Simulation summary

a-SiO$_{2}$ functionalized with OH at 4.1 groups/nm², surface O atom (bonded to Si, and to Si of the adsorbate; 0.3 Å below the adsorbate-free surface's top heavy atom; one of 2 alike) beside the adsorbed product of the step O-H* + O-SiH(NMe2)2* → (O)2SiH(NMe2)* + HNMe2 (earlier: SiH(NMe2)3 binds at O-H and loses NMe2 as HNMe2), coverage 0.69 per nm²; PBEsol ΔSCF on r2SCAN+rVV10 geometries (remark: its lab check passed, but had no case like this; one small patch, and a learned potential made the glass; the surface is metastable, as it has a lower form; the product may have lower forms); BE(O 1s) relative to E$_{vac}$ of the surface prior to adsorption (single-line experimental calibration) 538.11 eV; binding energy offset of the oxygen 1s photoemission peak from the substrate's own peak -0.05 eV
Mo(110), with half a layer of O in threefold hollows (2×1), surface O atom (bonded to 3 Mo, and to Sn of the adsorbate; 0.1 Å above the adsorbate-free surface's top heavy atom; one of 2 alike) beside intact adsorbed Sn(NMe2)4, coverage 0.89 per nm²; RPBE ΔSCF on r2SCAN+rVV10 geometries (remark: its lab check passed, but had no case like this); BE(O 1s) relative to the Fermi edge with single-line experimental calibration 530.53 eV
amorphous Al2O3 with 7.2 OH per nm², surface O atom (bonded to 2 H and Al; donating an H bond to O; level with the adsorbate-free surface's top heavy atom) beside reacted HCOOH (split into CHO2 (on Al) and H (on O)), coverage 0.90 per nm²; r2SCAN ΔSCF on r2SCAN+rVV10 geometries (remark: one small patch, and a learned potential made the glass; the surface is metastable, as it has a lower form; other products may be lower); BE(O 1s) relative to E$_{vac}$ of the surface prior to adsorption (single-line experimental calibration) 539.62 eV; binding energy offset of the oxygen 1s photoemission peak from the substrate's own peak 3.58 eV; initial-state component of the O 1s binding energy shift with respect to the substrate line 2.24 eV; O 1s XPS shift due to final-state effects, measured from the substrate's own peak 1.34 eV
bare a-InGaZnO$_{4}$, O atom (bonded to O, In and Zn of the surface) of adsorbed atomic O, coverage 0.86 per nm²; HSE06 ΔSCF on r2SCAN+rVV10 geometries (remark: its lab check passed, but had no case like this; one small patch, and a learned potential made the glass; a bond of the surface opens; less sure, as electrons probably drifted into a level that the hole pulls down); BE(O 1s) relative to E$_{vac}$ of the surface prior to adsorption (single-line experimental calibration) 538.24 eV; binding energy offset of the oxygen 1s photoemission peak from the substrate's own peak 2.19 eV